Simulation summary

an optimally tuned hybrid (PBE-based) gives Ta3SBr7 (Cm) a tuned amount of Fock exchange in the short range of 15.1 % and a spread of the Wannier function used for tuning of 6.52 Å².
an optimally tuned hybrid (PBE-based) gives orthorhombic barium fluoride a tuned amount of Fock exchange in the short range of 42.3 % and a spread of the Wannier function used for tuning of 0.86 Å².
an optimally tuned hybrid (PBE-based) predicts that Pb3TiO5 (P1) has a tuned amount of Fock exchange in the short range of 17.7 % and a spread of the Wannier function used for tuning of 3.56 Å².
an optimally tuned hybrid (PBE-based) predicts that TlSe-type TlInS2 (I4/mcm) has a tuned amount of Fock exchange in the short range of 23.3 % and a spread of the Wannier function used for tuning of 3.01 Å².
an optimally tuned hybrid (PBE-based) predicts that Mg3WN4 (Pmn2_1, #31) has a tuned amount of Fock exchange in the short range of 20.5 % and a spread of the Wannier function used for tuning of 1.63 Å².
an optimally tuned hybrid (PBE-based) predicts that cadmium indium selenide (I-42m, #121) has a tuned amount of Fock exchange in the short range of 30.3 % and a spread of the Wannier function used for tuning of 2.72 Å².
an optimally tuned hybrid (PBE-based) gives lutetium bromide (R-3, #148) a tuned amount of Fock exchange in the short range of 44.9 % and a spread of the Wannier function used for tuning of 1.76 Å².
an optimally tuned hybrid (PBE-based) gives Na3MgSbTe (R3m) a tuned amount of Fock exchange in the short range of 43.9 % and a spread of the Wannier function used for tuning of 3.33 Å².
an optimally tuned hybrid (PBE-based) gives chalcopyrite InAlAs2 (I-42d) a tuned amount of Fock exchange in the short range of 27.6 % and a spread of the Wannier function used for tuning of 3.68 Å².
an optimally tuned hybrid (PBE-based) predicts that Ca3AsN (Pnma, #62) has a tuned amount of Fock exchange in the short range of 30.9 % and a spread of the Wannier function used for tuning of 3.39 Å².
an optimally tuned hybrid (PBE-based) gives vacancy-ordered double perovskite cesium hexabromostannate a tuned amount of Fock exchange in the short range of 38.3 % and a spread of the Wannier function used for tuning of 9.05 Å².
an optimally tuned hybrid (PBE-based) predicts that cesium antimony chloride (R3m, #160) has a tuned amount of Fock exchange in the short range of 36.1 % and a spread of the Wannier function used for tuning of 1.69 Å².
an optimally tuned hybrid (PBE-based) gives rubidium oxide (Pnma, #62) a tuned amount of Fock exchange in the short range of 22.0 % and a spread of the Wannier function used for tuning of 1.75 Å².
an optimally tuned hybrid (PBE-based) predicts that chalcopyrite CuAlS2 (I-42d) has a tuned amount of Fock exchange in the short range of 26.1 % and a spread of the Wannier function used for tuning of 2.91 Å².
an optimally tuned hybrid (PBE-based) predicts that Cs2LiYF6 (Fm-3m, #225) has a tuned amount of Fock exchange in the short range of 42.2 % and a spread of the Wannier function used for tuning of 1.55 Å².
an optimally tuned hybrid (PBE-based) predicts that Lu4Sn3O12 (P-1, #2) has a tuned amount of Fock exchange in the short range of 25.1 % and a spread of the Wannier function used for tuning of 0.97 Å².
an optimally tuned hybrid (PBE-based) predicts that yttrium iodide (P6_3/mmc, #194) has a tuned amount of Fock exchange in the short range of 45.2 % and a spread of the Wannier function used for tuning of 2.38 Å².
an optimally tuned hybrid (PBE-based) gives Li2ZnGeSe4 (Pc) a tuned amount of Fock exchange in the short range of 34.2 % and a spread of the Wannier function used for tuning of 2.29 Å².
an optimally tuned hybrid (PBE-based) gives rubidium hexafluorotantalate (Fm-3m, #225) a tuned amount of Fock exchange in the short range of 46.2 % and a spread of the Wannier function used for tuning of 2.44 Å².
an optimally tuned hybrid (PBE-based) gives β-Cu2HgI4 (I-42m) a tuned amount of Fock exchange in the short range of 29.3 % and a spread of the Wannier function used for tuning of 0.60 Å².
an optimally tuned hybrid (PBE-based) predicts that strontium magnesium fluoride (Cmc2_1, #36) has a tuned amount of Fock exchange in the short range of 45.7 % and a spread of the Wannier function used for tuning of 0.61 Å².
an optimally tuned hybrid (PBE-based) predicts that defect chalcopyrite CdGa2S4 (I-4) has a tuned amount of Fock exchange in the short range of 29.3 % and a spread of the Wannier function used for tuning of 2.53 Å².
an optimally tuned hybrid (PBE-based) gives Ag2AlBS4 (P222_1, #17) a tuned amount of Fock exchange in the short range of 26.8 % and a spread of the Wannier function used for tuning of 2.05 Å².
an optimally tuned hybrid (PBE-based) gives Li2SrCa2O4 (R-3m) a tuned amount of Fock exchange in the short range of 28.4 % and a spread of the Wannier function used for tuning of 1.26 Å².
an optimally tuned hybrid (PBE-based) predicts that CuBS2 (I-42d) has a tuned amount of Fock exchange in the short range of 24.6 % and a spread of the Wannier function used for tuning of 3.57 Å².
an optimally tuned hybrid (PBE-based) predicts that SrSO4 (I41/a) has a tuned amount of Fock exchange in the short range of 40.5 % and a spread of the Wannier function used for tuning of 3.26 Å².
an optimally tuned hybrid (PBE-based) gives Cs2ZnBrCl3 (Pnma, #62) a tuned amount of Fock exchange in the short range of 49.5 % and a spread of the Wannier function used for tuning of 2.22 Å².
an optimally tuned hybrid (PBE-based) predicts that lithium orthoplumbate (P-43m, #215) has a tuned amount of Fock exchange in the short range of 26.1 % and a spread of the Wannier function used for tuning of 3.00 Å².
an optimally tuned hybrid (PBE-based) gives Li2ZnGeO4 (Pc) a tuned amount of Fock exchange in the short range of 30.7 % and a spread of the Wannier function used for tuning of 0.89 Å².
an optimally tuned hybrid (PBE-based) predicts that BaAg2GeS4 (I-42m, #121) has a tuned amount of Fock exchange in the short range of 28.2 % and a spread of the Wannier function used for tuning of 2.38 Å².
an optimally tuned hybrid (PBE-based) gives SrLaNI2 (C2/m, #12) a tuned amount of Fock exchange in the short range of 16.7 % and a spread of the Wannier function used for tuning of 2.49 Å².
an optimally tuned hybrid (PBE-based) gives Ba2ThP2S (P-3m1, #164) a tuned amount of Fock exchange in the short range of 19.2 % and a spread of the Wannier function used for tuning of 3.88 Å².